First-principles data

ZnMgTeSe (space group Pca2$_{1}$), temperature: 300 | DFT (r2SCAN) | LTC in the direction of easiest heat flow at 300 K from the phonon Boltzmann equation at the r2SCAN level 9.98 W/(m K) | isotropic average of the lattice thermal conductivity tensor at 300 K without isotopic disorder (phonon Boltzmann equation, r2SCAN meta-GGA) 9.05 W/(m K) | four-phonon scattering rate of heat-carrying phonons normalized to their total rate at 300 K (Boltzmann equation, r2SCAN functional) 12.8 % | phonon mean free path at 50% cumulative lattice thermal conductivity at 300 K (BTE, r2SCAN) 131.3 nm | phononic thermal conductivity κ$_{ph}$ parallel to the crystallographic a axis at 300 K from the BTE at the r2SCAN level 8.34 W/(m K) | b-axis κ$_{l}$ at T = 300 K obtained by solving the BTE with the r²SCAN functional 7.69 W/(m K)
CdMg$_{3}$S$_{4}$ (space group P-43m) | DFT (r2SCAN) | LTC in the direction of easiest heat flow at 300 K from the phonon Boltzmann equation at the r2SCAN level 12.88 W/(m K) | lattice thermal conductivity enhancement on isotopic purification at 300 K (r2SCAN) 3.4 %
Sr2La2O5 (space group C2/c), temperature: 300 | DFT (r2SCAN) | LTC in the direction of easiest heat flow at 300 K from the phonon Boltzmann equation at the r2SCAN level 4.77 W/(m K) | isotropic average of the lattice thermal conductivity tensor at 300 K without isotopic disorder (phonon Boltzmann equation, r2SCAN meta-GGA) 3.04 W/(m K) | four-phonon scattering rate of heat-carrying phonons normalized to their total rate at 300 K (Boltzmann equation, r2SCAN functional) 10.6 % | phonon mean free path at 50% cumulative lattice thermal conductivity at 300 K (BTE, r2SCAN) 8.8 nm | phononic thermal conductivity κ$_{ph}$ parallel to the crystallographic a axis at 300 K from the BTE at the r2SCAN level 4.77 W/(m K) | b-axis κ$_{l}$ at T = 300 K obtained by solving the BTE with the r²SCAN functional 2.48 W/(m K)
InGeSe$_{3}$ (space group R-3), temperature: 300 | r²SCAN+rVV10 | LTC in the direction of easiest heat flow at 300 K from the phonon Boltzmann equation at the r2SCAN level 4.70 W/(m K) | isotropic average of the lattice thermal conductivity tensor at 300 K without isotopic disorder (phonon Boltzmann equation, r2SCAN meta-GGA) 3.57 W/(m K) | four-phonon scattering rate of heat-carrying phonons normalized to their total rate at 300 K (Boltzmann equation, r2SCAN functional) 5.7 % | phonon mean free path at 50% cumulative lattice thermal conductivity at 300 K (BTE, r2SCAN) 49.3 nm | phononic thermal conductivity κ$_{ph}$ parallel to the crystallographic a axis at 300 K from the BTE at the r2SCAN level 4.70 W/(m K) | b-axis κ$_{l}$ at T = 300 K obtained by solving the BTE with the r²SCAN functional 4.70 W/(m K)
Y$_{2}$SeO$_{6}$ (space group P2$_{1}$2$_{1}$2$_{1}$) | DFT (r2SCAN) | LTC in the direction of easiest heat flow at 300 K from the phonon Boltzmann equation at the r2SCAN level 5.13 W/(m K)
Sc$_{4}$SeS$_{5}$ (space group C2/m) | DFT (r2SCAN) | LTC in the direction of easiest heat flow at 300 K from the phonon Boltzmann equation at the r2SCAN level 8.25 W/(m K) | isotropic average of the lattice thermal conductivity tensor at 300 K without isotopic disorder (phonon Boltzmann equation, r2SCAN meta-GGA) 5.24 W/(m K) | four-phonon scattering rate of heat-carrying phonons normalized to their total rate at 300 K (Boltzmann equation, r2SCAN functional) 6.1 % | phonon mean free path at 50% cumulative lattice thermal conductivity at 300 K (BTE, r2SCAN) 26.7 nm | phononic thermal conductivity κ$_{ph}$ parallel to the crystallographic a axis at 300 K from the BTE at the r2SCAN level 4.65 W/(m K) | b-axis κ$_{l}$ at T = 300 K obtained by solving the BTE with the r²SCAN functional 8.25 W/(m K)
GaZnPS (space group R3m) | DFT (r2SCAN) | LTC in the direction of easiest heat flow at 300 K from the phonon Boltzmann equation at the r2SCAN level 33.02 W/(m K) | lattice thermal conductivity enhancement on isotopic purification at 300 K (r2SCAN) 4.56 %
PrScO3 (space group Pnma) | DFT (r2SCAN) | LTC in the direction of easiest heat flow at 300 K from the phonon Boltzmann equation at the r2SCAN level 5.97 W/(m K)
wadsleyite (Mg2SiO4) (space group Imma) | DFT (r2SCAN) | LTC in the direction of easiest heat flow at 300 K from the phonon Boltzmann equation at the r2SCAN level 24.45 W/(m K)
CaB$_{2}$C$_{2}$ (space group I4/mcm) | DFT (r2SCAN) | LTC in the direction of easiest heat flow at 300 K from the phonon Boltzmann equation at the r2SCAN level 44.92 W/(m K)
ScAlCO (space group P63mc) | DFT (r2SCAN) | LTC in the direction of easiest heat flow at 300 K from the phonon Boltzmann equation at the r2SCAN level 27.72 W/(m K)
Mg3HgTe4 (space group I-42m), temperature: 300 | DFT (r2SCAN) | LTC in the direction of easiest heat flow at 300 K from the phonon Boltzmann equation at the r2SCAN level 2.21 W/(m K) | isotropic average of the lattice thermal conductivity tensor at 300 K without isotopic disorder (phonon Boltzmann equation, r2SCAN meta-GGA) 2.18 W/(m K) | four-phonon scattering rate of heat-carrying phonons normalized to their total rate at 300 K (Boltzmann equation, r2SCAN functional) 25.3 % | phonon mean free path at 50% cumulative lattice thermal conductivity at 300 K (BTE, r2SCAN) 70.4 nm | phononic thermal conductivity κ$_{ph}$ parallel to the crystallographic a axis at 300 K from the BTE at the r2SCAN level 2.21 W/(m K) | b-axis κ$_{l}$ at T = 300 K obtained by solving the BTE with the r²SCAN functional 2.21 W/(m K)
chalcopyrite CdSiAs2 (space group I-42d) | DFT (r2SCAN) | LTC in the direction of easiest heat flow at 300 K from the phonon Boltzmann equation at the r2SCAN level 7.91 W/(m K)
SnHf$_{3}$O$_{8}$ (space group P2) | DFT (r2SCAN) | LTC in the direction of easiest heat flow at 300 K from the phonon Boltzmann equation at the r2SCAN level 13.13 W/(m K)
Sr5Bi2O2 (space group P4/mmm) | DFT (r2SCAN) | LTC in the direction of easiest heat flow at 300 K from the phonon Boltzmann equation at the r2SCAN level 2.27 W/(m K)
AlHg$_{2}$AgTe$_{4}$ (space group I-42m) | r²SCAN+rVV10 | LTC in the direction of easiest heat flow at 300 K from the phonon Boltzmann equation at the r2SCAN level 0.59 W/(m K)
Ga$_{2}$CaO$_{4}$ (space group P2$_{1}$/c) | DFT (r2SCAN) | LTC in the direction of easiest heat flow at 300 K from the phonon Boltzmann equation at the r2SCAN level 2.45 W/(m K)
perovskite GaLuO$_{3}$, temperature: 300 | DFT (r2SCAN) | LTC in the direction of easiest heat flow at 300 K from the phonon Boltzmann equation at the r2SCAN level 6.75 W/(m K) | isotropic average of the lattice thermal conductivity tensor at 300 K without isotopic disorder (phonon Boltzmann equation, r2SCAN meta-GGA) 6.43 W/(m K) | four-phonon scattering rate of heat-carrying phonons normalized to their total rate at 300 K (Boltzmann equation, r2SCAN functional) 8.7 % | phonon mean free path at 50% cumulative lattice thermal conductivity at 300 K (BTE, r2SCAN) 45.7 nm | phononic thermal conductivity κ$_{ph}$ parallel to the crystallographic a axis at 300 K from the BTE at the r2SCAN level 6.75 W/(m K) | b-axis κ$_{l}$ at T = 300 K obtained by solving the BTE with the r²SCAN functional 6.22 W/(m K)
YAl7N8 (space group Cm) | DFT (r2SCAN) | LTC in the direction of easiest heat flow at 300 K from the phonon Boltzmann equation at the r2SCAN level 42.93 W/(m K)
SnRhLiO$_{4}$ (space group Imma) | DFT (r2SCAN) | LTC in the direction of easiest heat flow at 300 K from the phonon Boltzmann equation at the r2SCAN level 22.57 W/(m K)
Ga$_{4}$SiSb$_{2}$Te (space group I-42m) | r²SCAN+rVV10 | LTC in the direction of easiest heat flow at 300 K from the phonon Boltzmann equation at the r2SCAN level 13.92 W/(m K)
ScBiS$_{3}$ (space group Pnma), temperature: 300 | r²SCAN+rVV10 | LTC in the direction of easiest heat flow at 300 K from the phonon Boltzmann equation at the r2SCAN level 5.31 W/(m K) | isotropic average of the lattice thermal conductivity tensor at 300 K without isotopic disorder (phonon Boltzmann equation, r2SCAN meta-GGA) 2.74 W/(m K) | four-phonon scattering rate of heat-carrying phonons normalized to their total rate at 300 K (Boltzmann equation, r2SCAN functional) 9.7 % | phonon mean free path at 50% cumulative lattice thermal conductivity at 300 K (BTE, r2SCAN) 19.8 nm | phononic thermal conductivity κ$_{ph}$ parallel to the crystallographic a axis at 300 K from the BTE at the r2SCAN level 1.63 W/(m K) | b-axis κ$_{l}$ at T = 300 K obtained by solving the BTE with the r²SCAN functional 5.31 W/(m K)
BiAsO$_{4}$ (space group I4$_{1}$/a) | DFT (r2SCAN) | LTC in the direction of easiest heat flow at 300 K from the phonon Boltzmann equation at the r2SCAN level 2.92 W/(m K)
In3AsS3 (space group R3m), temperature: 300 | DFT (r2SCAN) | LTC in the direction of easiest heat flow at 300 K from the phonon Boltzmann equation at the r2SCAN level 8.94 W/(m K) | isotropic average of the lattice thermal conductivity tensor at 300 K without isotopic disorder (phonon Boltzmann equation, r2SCAN meta-GGA) 8.27 W/(m K) | four-phonon scattering rate of heat-carrying phonons normalized to their total rate at 300 K (Boltzmann equation, r2SCAN functional) 10.4 % | phonon mean free path at 50% cumulative lattice thermal conductivity at 300 K (BTE, r2SCAN) 100.0 nm | phononic thermal conductivity κ$_{ph}$ parallel to the crystallographic a axis at 300 K from the BTE at the r2SCAN level 7.91 W/(m K) | b-axis κ$_{l}$ at T = 300 K obtained by solving the BTE with the r²SCAN functional 7.91 W/(m K)